Computed values

LaZnAl₃ in #107 was studied in r2SCAN, where its Al 3p electron count per atom (filled states) equals 2.3 and its normalized first moment of the occupied Al 3p projected density of states about EF equals -3.33 eV.
CaLa₃Mg₂ in #123 was studied in r2SCAN, where its width of the hyperbolic frequency range equals 0.00 eV and its mean ε2 over 800–2500 nm (interband only, no Drude term) equals 43.
Gd2NCl3 in Pbcn was studied in r2SCAN, where its Cl 3p electron count per atom (filled states) equals 5.4 and its centre of gravity of the occupied Cl 3p states with respect to the top of the valence band equals -2.79 eV.
Mg₂RuH₆ in #225 was studied in r²SCAN shifted to the HSE06 gap, where its n∞ equals 2.18, its ε∞ equals 4.75, its RI at 589 nm equals 2.23, its Abbe number equals 32, its E_onset (direct absorption, α = 1/μm) equals 5.42 eV and its calculated blueshift of the absorption onset from the bandgap equals 0.88 eV.
Within r2SCAN, TmNiSi₂ in #63 is found to have a color coordinate L* of 75, a color coordinate a* of -2, a b* of 3 and a chroma C* of 4.
Within r2SCAN, RuZn₆ in #225 is found to have a shortest Ru–Zn bond length of 2.64 Å and a Zn–Zn nearest-neighbor distance of 2.64 Å.
Within r²SCAN+U, LaCrF₇ in #14 is found to have an average QTAIM atomic volume of La of 17.8 Å3, an average QTAIM atomic volume of Cr of 6.3 Å3 and an average QTAIM atomic volume of F of 15.0 Å3.
BaBe₂Cl₆ in #15 was studied in r²SCAN+rVV10, where its energy offset between the first and second valence bands equals 0.13 eV.
Na₆RuF₁₂ in #2 was studied in r2SCAN, where its ΔE_hull equals 56 meV/atom, its E_coh per atom equals 3.71 eV per atom and its density equals 3.00 g/cm³.
Tl3Th2PuTe6 in C2/m was studied in r²SCAN+rVV10, where its formation energy equals -1.01 eV per atom.
Within r2SCAN, La₄Al₁₃ in #12 is found to have a R at λ = 450 nm of 64 %, a R at λ = 550 nm of 64 %, a R at λ = 633 nm of 64 % and a R at λ = 650 nm of 64 %.
Within r²SCAN+rVV10, Sr3La2Pt4Zn2 in P-3m1 is found to have a cell volume per atom of 26.9 Å³/atom.